Computed values

With r²SCAN, we obtain for orthorhombic CaIn<sub>8</sub> (space group Fmmm) a volume per atom of 26.4 Å³ per atom.

With r2SCAN+rVV10, we obtain for hexagonal SnNbSe<sub>2</sub> (space group P-6m2) a density of 6.54 g/cm^3, an energy relative to the most stable decomposition products of 6 meV atom⁻¹, a cohesive energy (E<sub>coh</sub>) of 4.66 eV per atom and a density of states at the Fermi level of 0.29 per eV per atom.

Calculations on tetragonal ZrOSe (space group P4/nmm) with r2SCAN+rVV10 yield a density of 6.92 g/cm^3, an energy relative to the most stable decomposition products of 20 meV atom⁻¹ and a cohesive energy (E<sub>coh</sub>) of 6.51 eV per atom.

Calculations on cubic Al<sub>4</sub>C<sub>3</sub> (space group Fd-3m) with HSE yield a magnetic moment of 0.00 μ_B/atom.

With r²SCAN, we obtain for rhombohedral Li<sub>11</sub>N<sub>2</sub>S<sub>2</sub> (space group R-3m) a formation enthalpy of -0.75 eV per atom.

With r2SCAN+rVV10, we obtain for triclinic In<sub>2</sub>Sn<sub>17</sub> (space group P-1) a density of 7.30 g/cm^3, an energy relative to the most stable decomposition products of 65 meV atom⁻¹, a cohesive energy (E<sub>coh</sub>) of 3.31 eV per atom and a density of states at the Fermi level of 0.44 per eV per atom.

Calculations on cubic Cs<sub>2</sub>NaScH<sub>6</sub> (space group Fm-3m) with HSE yield a calculated band gap E<sub>g</sub> of 4.18 eV.

Calculations on monoclinic TaOCl<sub>2</sub> (space group C2/m) with HSE06+D3, of the electrons alone, at long wavelengths yield a RI of 2.144 and a linear birefringence of 0.513.

Calculations on tetragonal RbAg<sub>5</sub>Se<sub>3</sub> (space group P4/nbm) with r2SCAN+rVV10 yield a calculated band gap E<sub>g</sub> of 0.00 eV.

With r²SCAN, we obtain for hexagonal BaAu<sub>2</sub>H<sub>2</sub> (space group P-6m2) a volume per atom of 19.5 Å³ per atom.

With r²SCAN, we obtain for AcS3 (space group P63/m) (no spin) a formation enthalpy of -1.17 eV per atom.

With r²SCAN, we obtain for triclinic TlC<sub>4</sub>N<sub>3</sub> (space group P-1) a magnetic moment of 0.00 μ_B/atom.

Calculations on monoclinic Y<sub>3</sub>Sc<sub>6</sub>Tl<sub>2</sub>PbC<sub>3</sub> (space group C2/m) with r²SCAN yield a magnetic moment of 0.00 μ_B/atom.

Calculations on tetragonal Sr<sub>6</sub>HgRe<sub>12</sub>O<sub>48</sub> (space group P422) with r²SCAN yield a static dielectric constant of 4.6.

Calculations on rhombohedral Os<sub>2</sub>Be<sub>7</sub>Si<sub>2</sub>B (space group R3m) with phonons alone in r2SCAN, at 300 K yield a mean free path of conduction electrons at 300 K with the r2SCAN meta-GGA of 5.1 nm.

Calculations on cubic LaRh (space group Pm-3m) with PBEsol, at 300 K with vibrations yield a PBEsol volume at 300 K including vibrational effects of 22.26 Å³ per atom.

Calculations on Ce1 Cl2 F6 (space group #5) with r2SCAN+rVV10 yield an electric field gradient V<sub>zz</sub> at the Cl site of 78.17 10²¹ V/m², a field-gradient asymmetry (V<sub>xx</sub> − V<sub>yy</sub>)/V<sub>zz</sub> at the Cl nucleus of 0.01, a pure quadrupole resonance frequency of ³⁵Cl of 77.21 MHz and a ³⁵Cl nuclear quadrupole coupling constant of 154.42 MHz.

With derived from a calculation of effective masses (r2SCAN on HSE06+D3's structure, without spin-orbit coupling), we obtain for CuGe2P3 (space group Cmc21) an electron–hole directional contrast (r2SCAN) of 3.4.

Calculations on KNaAgPS4 (space group I-4) (gap: HSE06, wavelength: 1064, thickness: 500) with r2SCAN with independent particles and HSE06's gap, where absorption reaches 1 per μm (remark: by direct transitions alone, 0.47 eV above the indirect gap) yield a photon energy at which the absorption coefficient reaches 1 μm⁻¹ of 3.67 eV.

With r2SCAN+rVV10, we obtain for tetragonal BaMg<sub>2</sub>PbSn (space group P4/nmm) a volume per atom of 29.7 Å³ per atom.

Calculations on tetragonal K<sub>3</sub>In<sub>5</sub>Se<sub>8</sub> (space group P422) with r2SCAN+rVV10 yield a magnetic moment of 0.00 μ_B/atom.

Calculations on hexagonal HfBeSi (space group P6<sub>3</sub>/mmc) with r2SCAN+rVV10 yield a volume per atom of 13.9 Å³ per atom.

With r2SCAN, Reuss's bound at 300 K, we obtain for CuAu-ordered CuInS<sub>2</sub> a r2SCAN Reuss-averaged bulk modulus at 300 K of 71 GPa. As measured, CuInS2 (chalcopyrite, I-42d) has a bulk modulus of 71.1 GPa.

Calculations on D023-ZrGa3 (space group I4/mmm) with r²SCAN yield a volume per atom of 17.0 Å³ per atom.

Calculations on orthorhombic CsPaB<sub>2</sub>O<sub>6</sub> (space group Pmn2<sub>1</sub>) with r²SCAN (remark: without LO-TO splitting) yield a highest Γ-point phonon frequency of 1472 cm⁻¹.

With r²SCAN, we obtain for orthorhombic LiYZn<sub>4</sub> (space group Cmmm) a phonon-limited resistivity at 300 K along the most conductive direction (r2SCAN) of 20.28 μΩ·cm, a resistivity anisotropy ρ<sub>max</sub>/ρ<sub>min</sub> (r2SCAN) of 1.87, a phonon contribution to the resistivity at 77 K (Ziman formula, r2SCAN meta-GGA) of 5.33 μΩ·cm, a temperature coefficient of the phonon-limited resistivity at 300 K in r2SCAN of 0.353 % per K, a Drude relaxation time at 300 K (r2SCAN) of 7.8 fs and a ħω_p (r²SCAN) of 4.77 eV.

Calculations on monoclinic Na<sub>2</sub>TiO<sub>3</sub> (space group C2/m) with HSE yield a calculated band gap E<sub>g</sub> of 4.68 eV.

Calculations on rhombohedral BaSbO<sub>3</sub> (space group R-3) with r²SCAN yield a volume per atom of 15.3 Å³ per atom.

Calculations on Y2RuI2 (space group P-3m1) with r2SCAN+rVV10 yield a spin polarization of the current (negative for minority spin) of 16 %, a root mean square Fermi velocity of 2.48 10⁵ m/s, a min. plasma freq. over all directions of 0.45 eV, a ρλ product of 150.1 10⁻¹⁶ Ω m², a (ρλ)_min (best transport axis) of 108.1 10⁻¹⁶ Ω m² and a ρ<sub>0λ</sub> along the worst transport axis of 673.0 10⁻¹⁶ Ω m².

With r²SCAN, we obtain for cubic Ni<sub>3</sub>Si (space group Pm-3m) a r2SCAN resistivity of a square wire of width 8 nm at 300 K of 61.6 μΩ·cm.

With optB86b-vdW, we obtain for TlGeIBr2 (space group Cm) a magnetic moment of 0.00 μ_B/atom.

Calculations on monoclinic Be<sub>2</sub>BrF<sub>3</sub> (space group P2<sub>1</sub>) with r2SCAN, with polar phonons by Feynman's polaron yield a m<sub>p</sub>* (large electron polaron) of 0.704 m₀.